According to HSE06, trigonal RbGeIO₆ (P312, trigonal) has a net magnetic moment of 0.00 μB/atom. According to r2SCAN+rVV10, monoclinic gold vanadium selenide (AuV₂Se₄) (Cm, monoclinic) (remark: the magnetic order is undecided) has a largest atomic moment of 1.16 μB, a magnetisation of 0.00 T and a size of the spin polarisation at Fermi level of 0.00 %. According to r²SCAN, orthorhombic lanthanum nickel gallium silicide (La₂NiGaSi₂) (Pmm2, orthorhombic) has a formation energy of -0.81 eV/atom. According to r²SCAN, IrZn3 (I4/mmm) has an elongation of the equilibrium shape of 1, a flatness of the equilibrium shape of 1, a mean surface energy of the equilibrium shape of 1.36 J/m², a formation energy of a 5 nm particle of -0.114 eV per atom and a sphericity of the equilibrium shape of 0.93. According to an estimate of Ce³⁺'s light (r2SCAN+U ΔSCF and a learned potential's force constants), bastnäsite-type yttrium fluoride carbonate has an estimated Stokes shift of Ce³⁺ of 0.34 eV and an estimated width of each of Ce³⁺'s two emission bands at 300 K of 263 meV. At the PBEsol level, the (101) surface plane of tetragonal tungsten hemiboride (W₂B) (I4/mcm, tetragonal) shows a surface energy of 3.67 J/m2. At the r2SCAN+U level, ZnMnGe2O6 (C2/c) shows an energy of a vacancy of O in a face of 3.32 eV. At the r²SCAN level, rhombohedral indium tin bromide (InSnBr₃) (R3c, rhombohedral) shows a net magnetic moment of 0.00 μB/atom.